Simulation summary

compound & symmetry & theory & remark & result \\
\hline
CaAl6 & Cmmm & r2SCAN & - & formation energy -0.09 eV per atom \\
AlGaLa & P-6m2 & PBEsol & - & formation energy -0.59 eV per atom \\
Cd2Ni7B7 & Imma & a learned potential, on slabs that it relaxed and DFT didn't & - & mean surface energy of the equilibrium shape, from slabs that a learned potential relaxed and DFT didn't 1.32 J/m²; share of the equilibrium shape on its main form of face, from slabs that a learned potential relaxed and DFT didn't 49 %; flatness of the equilibrium shape, from slabs that a learned potential relaxed and DFT didn't 1.98; elongation of the equilibrium shape, from slabs that a learned potential relaxed and DFT didn't 1.08; sphericity of the equilibrium shape, from slabs that a learned potential relaxed and DFT didn't 0.82 \\
BiCaO2Br & Cmmm & PBEsol & - & net magnetic moment 0.00 μB per atom \\
Li-doped SnO (10^17 cm⁻³) grown at 400 °C with an anion share of 1 & - & VASP (PBEsol) & an upper limit & log10 of the compensating charge per cm³ 12 \\
2H-AlN with a thickness of 5 µm and a doping density of 3 × 10¹⁶ cm⁻³ & - & Band-to-band tunnelling model with HSE06 gap and PBE momentum matrix elements & - & log10 of the tunnelling current at breakdown -10.1 A/cm² \\
GaInPAs on Ga3InAs4 at +0.2% strain, anion first & - & our DFT code (PBE) & positive if it keeps its carrier in the second material & conduction band offset 0.210 eV \\
TaLi2NaSe4 & P-42m & r2SCAN+rVV10 & - & computed band gap 2.85 eV \\